{"formula": "ordered W0.25Mo0.75Te2", "sg": "P-6m2", "xc": "rVV10", "lattice constant a [Å]": 3.604, "lattice parameter c [Å]": 28.52, "D_calc [g/cm^3]": 7.724, "avg. NN distance rNN [Å]": 2.771}
{"formula": "Al1 B7 N8", "sg": "Cmm2", "xc": "PBE+D3(BJ)", "lattice constant a [Å]": 5.187, "b-axis lattice constant [Å]": 12.94, "lattice parameter c [Å]": 4.479, "D_calc [g/cm^3]": 2.372, "avg. NN distance rNN [Å]": 1.471}
{"formula": "ordered Zr0.5Ti0.5SnTe4", "sg": "P2/m", "xc": "PBE+D3(BJ)", "lattice constant a [Å]": 7.300, "b-axis lattice constant [Å]": 3.859, "lattice parameter c [Å]": 12.50, "D_calc [g/cm^3]": 6.592, "avg. NN distance rNN [Å]": 2.843, "β (conventional cell) [°]": 92.07}
{"formula": "Ba1 O1 S1 Sr1", "sg": "P4/mmm", "xc": "PBE", "lattice constant a [Å]": 4.089, "lattice parameter c [Å]": 6.138, "D_calc [g/cm^3]": 4.418, "avg. NN distance rNN [Å]": 2.891}